First-principles data

- a-Al<sub>2</sub>O<sub>3</sub> slab with 7.2 surface OH per nm², MoCl5 adsorbed on a full inhibitor layer of butyl(dimethylamino)dimethylsilane (bound by SiMe2(nBu)(NMe2) + H* → SiC6H15* + C2H7N; 2.7 per nm²), less one molecule per cell,, 1.11 nm² slab cell, gas phase at 10 Pa: transition-state theory on optB88-vdW//r2SCAN+rVV10 (remark: not checked against measurements; one patch of a glass that a learned potential made; the reference layer relaxed to a lower form; the slab has a lower form; with estimated vibrations) common logarithm of the fraction of sites occupied by the intact molecule at equilibrium at 400 °C, disregarding reactions -4.9